Simulation summary

At the DFT (r2SCAN) level, InGaAsSb (space group Pmm2) shows a ΔE$_{mix}$ vs. P-4m2 In$_{2}$AsSb and P-4m2 Ga$_{2}$AsSb of 20.31 meV per atom.